Computed values

## Re_W in free-standing monolayer WSi2N4
HSE06 hybrid DFT results
lowest-energy charge state for a mid-gap Fermi level: 1 e
most positive thermodynamically stable charge: 1 e
smallest stable q (signed): 0.00 e

## amorphous Ga2O3, Ga atom (bonded to 4 O; to 5 O without the defect; 1.93 Å from the defect) at an O vacancy (charge 0; the missing O was bonded to 3 Ga; nearest metals Ga at 1.3 Å, Ga at 1.8 Å, Ga at 1.9 Å, Ga at 3.2 Å and Ga at 3.4 Å)
r2SCAN meta-GGA results
remark: not checked against measurements; a learned potential made the glass; includes a lasting rearrangement of the glass; with the core hole its sign may differ
initial-state contribution to the Ga 1s binding energy shift from the average over Ga atoms in the defect-free film: 0.43 eV
initial-state chemical shift of the Ga 1s XPS binding energy from the same atom's defect-free value: 0.52 eV

## the aqueous cleavage of the Si-C bond of Si(OSiH3)3-CH3 (a cluster model of a low-k organosilicate) by HF2⁻, 3 further explicit waters, etchant at 1 mol/L, associative path
LC-ωPBE-D3(BJ)/SMD//B3LYP-D4 results
remark: this method missed its lab check; the change with temperature is unreliable
per-bond log10 TST rate (rate in s⁻¹) for 1 M etchant at T = 80 °C: -13.5

## isolated neutral Cd–W diatomic system, lowest electronic state found, relative to the separate atoms
scalar-relativistic PBE0 results
remark: not checked against measurements; lacks spin-orbit coupling, which matters here
E_int at R = 1.1 Å: 168.0 eV
E_int at R = 1.2 Å: 109.5 eV
E_int at R = 1.3 Å: 72.59 eV
E_int at R = 1.4 Å: 48.81 eV
E_int at R = 1.5 Å: 33.19 eV
E_int at R = 1.6 Å: 22.54 eV

## reaction Co(CH3C(CH2)CH3)Cl* → CoCl* + CH3C(CH2)CH3* on Al/Co-terminated CoAl(110)
harmonic transition-state theory on rev-vdW-DF2 results
remark: this method missed its lab check on barriers; the program warned about an electronic state; the saddle has no imaginary mode on a rigid slab
log10 of the reverse rate constant in s⁻¹ at 300 °C, per site at unit coverages: 3.9

## adsorbate-free Co(0001), surface Co atom (bonded to 9 Co, and to C of the adsorbate; level with the adsorbate-free surface's top heavy atom) beside reacted thiophene (rearranged), coverage 1.19 per nm²
r2SCAN+rVV10 results
remark: other products may be lower
min. Co-Co bond distance: 2.39 Å
longest Co-Co bond distance: 2.52 Å
substrate–adsorbate bond distance d(Co–C): 2.00 Å

## AlH2(hfac) on Ru(0001), hfac: hexafluoroacetylacetonate
rev-vdW-DF2 results
remark: this method missed its lab check on binding energies; some starts fell apart, so it may be short-lived
Gibbs adsorption energy within the harmonic approximation at 200 °C and 10 Pa: -2.32 eV
Gibbs adsorption energy within the harmonic approximation at 300 °C and 10 Pa: -2.01 eV
Gibbs adsorption energy within the harmonic approximation at 400 °C and 10 Pa: -1.70 eV

## SiO2 layer on Si0.5Ge0.5(001) strained to match silicon in-plane, Si dangling bond (backed by two Si and one Ge, a centre of the Pb family) near the interface, 0.9 Å into the Si0.5Ge0.5 from interface 1, total charge 0, reaction: Si• + H2 → Si-H + H
RPBE results
remark: one path at one site in one model; the released atom ends up bonded, not free; the reactants have a lower arrangement; the same calculation in HSE06 missed its lab check
EIS relative to neutral DB + H2(g): 0.37 eV

## monoclinic Hf0.75Zr0.25O2 (P21/c) missing 6.25% of its O atoms, with the resulting vacancies uncompensated, stress-free, one quasi-random Hf24Zr8O60 cell
HSE06 hybrid DFT results
remark: not checked against measurements
calculated band gap (counting any defect levels): 1.49 eV

## the aqueous cleavage of the Si-O bond of Si(OSiH3)(OH)2-OSiH3 (a cluster model of SiO2) by OH⁻ with N(CH3)4⁺, 3 further explicit waters, etchant at 1 mol/L, its parts already together, associative path
PBE0-D3(BJ)/SMD//B3LYP-D4 results
remark: this method missed its lab check; the change with temperature is unreliable
log10 of the Eyring rate constant per bond (s⁻¹) at 80 °C and 1 M preassociated etchant: 3.2

## Ti(NH)Br3* + H* → Ti(NH)Br2* + HBr* on TiN(100) (N/Ti termination)
harmonic transition-state theory on optB88-vdW//rev-vdW-DF2 results
remark: the same calculation in rev-vdW-DF2 missed its lab check on barriers; freeing the products takes more than this barrier; a reactant or product has no intact minimum
log10 of the site-normalized forward rate constant in s⁻¹ at unit coverages, 200 °C: -6.3
log10 of the site-normalized forward rate constant in s⁻¹ at unit coverages, 300 °C: -2.8
log10 of the site-normalized forward rate constant in s⁻¹ at unit coverages, 400 °C: -0.3

## amorphous In-Ga mixed oxide with a molar In-to-Ga ratio of 1:1, Ga atom (bonded to 4 O; 3.54 Å from the defect) at an O vacancy (charge 0; the missing O was bonded to 2 In and 1 Ga; nearest metals In at 1.8 Å, In at 2.3 Å, Ga at 3.0 Å, Ga at 3.1 Å and Ga at 3.3 Å)
r2SCAN meta-GGA results
remark: such values missed their lab check; a learned potential made the glass
quadrupole interaction constant C_Q of the ⁷¹Ga nucleus: -17.8 MHz
EFG asymmetry parameter η: 0.49

## adsorbate-free anatase TiO2(101), ordered monolayer of the thiol C8H18S (R-SH → RS* + H*, R = octyl, H* on a surface anion), 2.58 molecules per nm², 1 per cell
BEEF-vdW on rev-vdW-DF2 geometries results
remark: this kind of calculation missed its lab check; such changes were mostly too negative; protons moved, so the layer isn't quite the equation's product
coating-induced vacuum level shift without band bending: -1.29 eV

## C in Fd-3m, Zn on C's site
G0W0@r2SCAN + r2SCAN relaxation energies results
remark: an unsure finite-size correction; the host's gap may be too narrow; not converged with the cell's size; not checked against measurements
trap level Et − Ev (−/2−): 3.31 eV

## w-AlN, Si_Al center, charge +1, no free-carrier scattering, 1e20 defects/cm³
r2SCAN + T-matrix and Boltzmann transport results
remark: this method missed its lab check on dopants that give free carriers; the defect's scattering is probably a little low
mean defect scattering rate of 2 THz phonons: 0.021 ns⁻¹
mean defect scattering rate of 3 THz phonons: 0.12 ns⁻¹
mean defect scattering rate of 4 THz phonons: 0.45 ns⁻¹
mean defect scattering rate of 6 THz phonons: 3.3 ns⁻¹
mean defect scattering rate of 8 THz phonons: 21 ns⁻¹
mean defect scattering rate of 12 THz phonons: 20 ns⁻¹

## amorphous In-Ga-Zn oxide (In:Ga:Zn = 4:2:3), In atom (bonded to 6 O at 2.11 to 2.33 Å), defect-free, quenched sample 1
HSE06 on r2SCAN geometries results
remark: such values missed their lab check, which had only other elements; a learned potential made the glass
¹¹⁵In C_Q: 192 MHz